First-principles data

| formula | symmetry | case | theory | remark | result |
|---|---|---|---|---|---|
| RbCo3O6 | C2/m | - | r2SCAN+U | - | maximum local magnetic moment 1.05 μB; μ_0M_s 0.00 T; energy change from FM to the most stable non-FM ordering -18 meV per magnetic atom |
| CaHI | P4/nmm | - | r²SCAN | - | heat of formation -1.29 eV/atom |
| NbFeBa2O6 | Cmmm, orthorhombic | - | r2SCAN+U | - | magnetization M 0.00 μB per atom |
| AgRb2F5 | P4/mmm, tetragonal | - | r²SCAN | - | heat of formation -2.15 eV/atom |
| FeLaH7 | R3m, rhombohedral | - | HSE06 | - | calculated smallest direct gap 3.54 eV |
| Zn2BeN2 | P63/mmc | - | HSE06 | - | calculated Eg 0.82 eV |
| V2CrO6 | Pc, monoclinic | - | r2SCAN+U | - | calculated density 4.64 g/cm³; E_hull (compound itself excluded from the hull) 28 meV per atom |
| Ni8La | R-3m, rhombohedral | double counting: fixed, kelvin: 600 | PBEsol+DMFT at 600 K with a fixed double counting, paramagnetic | - | gap in the paramagnetic DMFT spectral function 0.0 eV; m*/m_DFT from DMFT 2.2; DMFT electronic specific heat coefficient per formula unit 75.3 mJ/(mol K²); maximum single-axis long-lived local moment of the paramagnetic phase from DMFT 0.6 μB; maximum DMFT instantaneous local moment √⟨m_z²⟩ 1.05 μB |
| Bi2EuLi3 | P-3m1, trigonal | - | r²SCAN | - | magnetization M 0.00 μB per atom |
| GaTl3F6 | P-31c, trigonal | - | PBE | - | calculated density 6.18 g/cm³; cohesive energy (E_coh) 3.72 eV/atom |
| KLiFeO5P | P21, monoclinic | - | r²SCAN | - | maximum local magnetic moment 3.52 μB; μ_0M_s 0.00 T; energy change from FM to the most stable non-FM ordering -334 meV per magnetic atom |
| CuRbS | P42/m, tetragonal | - | r²SCAN | the crystal is unstable | reaction energy for loss of solid sulfur 0.39 eV per S atom |